Calculated properties

4H-SiC (P6<sub>3</sub>mc, hexagonal), silicon-site vacancy (V<sub>Si</sub>), 4H polytype, charge -3, spin 1/2, on the quasi-cubic site of Si, about Cs symmetry, nucleus: C with 4 Si at 1.87 to 1.91 Å, 3.15 Å from the atom with the most spin / HSE06 (remark: rough, as it's sensitive to the k-mesh) / smallest-magnitude principal component of the carbon-13 HFC tensor 0.31 MHz / intermediate-magnitude principal value of the ¹³C hyperfine tensor -6.27 MHz / ¹³C hyperfine tensor eigenvalue with the largest absolute value -7.02 MHz / core spin-polarisation contribution to the ¹³C Fermi contact term -2.71 MHz